rVV10 predicts that CdCl6Mg3Zn2 (C2/m) (remark: doubtful: it includes the strain energy of another functional's geometry) has a mixing enthalpy with respect to R-3m MgCdCl2 and R-3m MgZnCl2 of -1.383 meV per atom. LDA predicts that Cd2Cl6Mg3Zn (C2/m) (remark: doubtful: it includes the strain energy of another functional's geometry) has a mixing enthalpy with respect to R-3m MgCdCl2 and R-3m MgZnCl2 of 0.365 meV per atom.